trigonal tantalum heminitride [P3̄1m], F trapped at a vacancy of N, symmetry-distinct N site of lowest energy, 4 F–Ta and 2 F–N contacts; DFT (r2SCAN) (remark: not checked against measurements; includes the vacancy's move to another kind of site); binding energy of interstitial fluorine to the vacancy excluding ZPE (positive for attraction) 0.90 eV; vacancy trapping energy of interstitial fluorine with zero-point correction (positive when trapping is favorable) 0.90 eV
WN [Pm-3m], F trapped at a vacancy of N, F next to 4 W and 8 N; DFT (r2SCAN) (remark: not checked against measurements; the lowest interstitial has a host atom off its site, which may take a high barrier to reach; in the undisturbed crystal it would dissolve less, bind to vacancies much more strongly and perhaps move faster); binding energy of interstitial fluorine to the vacancy excluding ZPE (positive for attraction) 3.27 eV; vacancy trapping energy of interstitial fluorine with zero-point correction (positive when trapping is favorable) 3.27 eV
tetragonal niobium trialuminide [I4/mmm], F trapped at a vacancy of Al, most stable of the nonequivalent Al vacancy sites, F with 1 Al and 2 Nb neighbors; PBEsol on rescaled r²SCAN geometries (remark: not checked against measurements); binding energy of interstitial fluorine to the vacancy excluding ZPE (positive for attraction) 1.51 eV; vacancy trap binding energy for the fluorine interstitial (attraction positive, r2SCAN ZPVE included) 1.52 eV
TaSi2 [P6222], F trapped at a vacancy of Ta, F next to 2 Si; PBEsol on rescaled r²SCAN geometries (remark: not checked against measurements); binding energy of interstitial fluorine to the vacancy excluding ZPE (positive for attraction) 2.47 eV; vacancy trap binding energy for the fluorine interstitial (attraction positive, r2SCAN ZPVE included) 2.50 eV
tetragonal copper dialuminide [I4/mcm], F trapped at a vacancy of Cu, F coordinated by 2 Al; PBEsol on rescaled r²SCAN geometries (remark: not checked against measurements; a site further from the vacancy may bind it more); binding energy of interstitial fluorine to the vacancy excluding ZPE (positive for attraction) -0.06 eV; vacancy trap binding energy for the fluorine interstitial (attraction positive, r2SCAN ZPVE included) -0.06 eV
hexagonal titanium [P6₃/mmc], F trapped at a vacancy, F coordinated by 5 Ti; PBEsol on rescaled r²SCAN geometries (remark: not checked against measurements); binding energy of interstitial fluorine to the vacancy excluding ZPE (positive for attraction) 0.63 eV; vacancy trap binding energy for the fluorine interstitial (attraction positive, r2SCAN ZPVE included) 0.63 eV
TaC [Fm-3m], F trapped at a vacancy of Ta, F next to 5 Ta and 7 C, host C displaced off the lattice sites; PBEsol on rescaled r²SCAN geometries (remark: not checked against measurements); binding energy of interstitial fluorine to the vacancy excluding ZPE (positive for attraction) 3.52 eV; vacancy trap binding energy for the fluorine interstitial (attraction positive, r2SCAN ZPVE included) 3.53 eV
cubic wolfram [Im3̄m], F trapped at a vacancy, F coordinated by 5 W; r²SCAN+rVV10 on rescaled r²SCAN geometries (remark: not checked against measurements); binding energy of interstitial fluorine to the vacancy excluding ZPE (positive for attraction) 4.30 eV; vacancy trap binding energy for the fluorine interstitial (attraction positive, r2SCAN ZPVE included) 4.36 eV
cubic trinickel silicide [Pm3̄m], F trapped at a vacancy of Ni, F coordination: 1 Si + 2 Ni; PBEsol on rescaled r²SCAN geometries (remark: not checked against measurements); binding energy of interstitial fluorine to the vacancy excluding ZPE (positive for attraction) 2.36 eV; vacancy trap binding energy for the fluorine interstitial (attraction positive, r2SCAN ZPVE included) 2.39 eV
IrAl [Pm-3m], F trapped at a vacancy of Al, F next to 8 Ir and 6 Al; PBEsol on rescaled r²SCAN geometries (remark: not checked against measurements; the real crystal is probably full of vacancies, unlike this ideal one); binding energy of interstitial fluorine to the vacancy excluding ZPE (positive for attraction) 2.08 eV; vacancy trap binding energy for the fluorine interstitial (attraction positive, r2SCAN ZPVE included) 2.11 eV
cubic aluminium [Fm3̄m], F trapped at a vacancy, F coordinated by 3 Al; PBEsol on rescaled r²SCAN geometries (remark: not checked against measurements); binding energy of interstitial fluorine to the vacancy excluding ZPE (positive for attraction) 0.95 eV; vacancy trap binding energy for the fluorine interstitial (attraction positive, r2SCAN ZPVE included) 0.94 eV
cubic ruthenium monosilicide [Pm3̄m], F trapped at a vacancy of Si, F coordination: 8 Ru + 6 Si; DFT (r2SCAN) (remark: not checked against measurements); binding energy of interstitial fluorine to the vacancy excluding ZPE (positive for attraction) 2.73 eV; vacancy trapping energy of interstitial fluorine with zero-point correction (positive when trapping is favorable) 2.78 eV
tetragonal titanium monoaluminide [P4/mmm], F trapped at a vacancy of Ti, F coordinated by 4 Ti, one Al displaced from its lattice site onto the Ti sublattice; r²SCAN+rVV10 on rescaled r²SCAN geometries (remark: not checked against measurements; run without spin, though r2SCAN would give the crystal moments); binding energy of interstitial fluorine to the vacancy excluding ZPE (positive for attraction) 1.08 eV; vacancy trap binding energy for the fluorine interstitial (attraction positive, r2SCAN ZPVE included) 1.09 eV
cubic gold dialuminide [Fm3̄m], F trapped at a vacancy of Al, F coordinated by 1 Al; RPBE on rescaled r²SCAN geometries (remark: not checked against measurements; it has a very soft mode at the vacancy, so its vibrations are rough); vacancy trap binding energy for the fluorine interstitial (attraction positive, r2SCAN ZPVE included) 0.78 eV
tetragonal iridium(IV) oxide [P4₂/mnm], F trapped at a vacancy of O, F coordination: 3 Ir + 1 O; r²SCAN+rVV10 on rescaled r²SCAN geometries (remark: not checked against measurements); binding energy of interstitial fluorine to the vacancy excluding ZPE (positive for attraction) 5.29 eV; vacancy trap binding energy for the fluorine interstitial (attraction positive, r2SCAN ZPVE included) 5.30 eV
cubic trimolybdenum silicide [Pm3̄n], F trapped at a vacancy of Mo, F coordination: 3 Mo + 3 Si; DFT (r2SCAN) (remark: not checked against measurements); binding energy of interstitial fluorine to the vacancy excluding ZPE (positive for attraction) 3.32 eV; vacancy trapping energy of interstitial fluorine with zero-point correction (positive when trapping is favorable) 3.35 eV
TiAlN2 [I41/amd], F trapped at a vacancy of Al, F next to 1 Al and 2 Ti and 4 N, one Ti atom moved from its own site to a site of Al; DFT (r2SCAN) (remark: not checked against measurements; the lone vacancy reconstructs, with one Ti atom moved from its own site to a site of Al); binding energy of interstitial fluorine to the vacancy excluding ZPE (positive for attraction) 1.35 eV; vacancy trapping energy of interstitial fluorine with zero-point correction (positive when trapping is favorable) 1.34 eV
ZrN [Fm-3m], F trapped at a vacancy of Zr, F next to 3 Zr and 4 N; r²SCAN+rVV10 on rescaled r²SCAN geometries (remark: not checked against measurements); binding energy of interstitial fluorine to the vacancy excluding ZPE (positive for attraction) 1.44 eV; vacancy trap binding energy for the fluorine interstitial (attraction positive, r2SCAN ZPVE included) 1.46 eV
cubic titanium(III) nitride [Fm3̄m], F trapped at a vacancy of N, F coordination: 6 Ti + 12 N; DFT (r2SCAN) (remark: not checked against measurements); binding energy of interstitial fluorine to the vacancy excluding ZPE (positive for attraction) 5.67 eV; vacancy trapping energy of interstitial fluorine with zero-point correction (positive when trapping is favorable) 5.73 eV
CoAl [Pm-3m], F trapped at a vacancy of Co, F next to 1 Co and 4 Al; DFT (r2SCAN) (remark: not checked against measurements; run without spin, though r2SCAN would give the crystal moments); binding energy of interstitial fluorine to the vacancy excluding ZPE (positive for attraction) 2.81 eV; vacancy trapping energy of interstitial fluorine with zero-point correction (positive when trapping is favorable) 2.85 eV
tetragonal titanium trialuminide [I4/mmm], F trapped at a vacancy of Al, symmetry-distinct Al site of lowest energy, 2 F–Ti and 2 F–Al contacts; r²SCAN+rVV10 on rescaled r²SCAN geometries (remark: not checked against measurements); binding energy of interstitial fluorine to the vacancy excluding ZPE (positive for attraction) 1.83 eV; vacancy trap binding energy for the fluorine interstitial (attraction positive, r2SCAN ZPVE included) 1.86 eV
tetragonal dititanium nitride [P4₂/mnm], F trapped at a vacancy of N, F coordinated by 6 Ti; RPBE on rescaled r²SCAN geometries (remark: not checked against measurements); binding energy of interstitial fluorine to the vacancy excluding ZPE (positive for attraction) 0.72 eV; vacancy trap binding energy for the fluorine interstitial (attraction positive, r2SCAN ZPVE included) 0.71 eV
cubic platinum dialuminide [Fm3̄m], F trapped at a vacancy of Al, F coordinated by 2 Al, one Pt displaced from its lattice site onto the Al sublattice; PBEsol on rescaled r²SCAN geometries (remark: not checked against measurements; a lower, broken-up form of the interstitial isn't counted); binding energy of interstitial fluorine to the vacancy excluding ZPE (positive for attraction) 1.16 eV; vacancy trap binding energy for the fluorine interstitial (attraction positive, r2SCAN ZPVE included) 1.17 eV
cubic Mo₃Al [Pm3̄n], F trapped at a vacancy of Al, F coordinated by 5 Mo; PBEsol on rescaled r²SCAN geometries (remark: not checked against measurements); binding energy of interstitial fluorine to the vacancy excluding ZPE (positive for attraction) 2.65 eV; vacancy trap binding energy for the fluorine interstitial (attraction positive, r2SCAN ZPVE included) 2.68 eV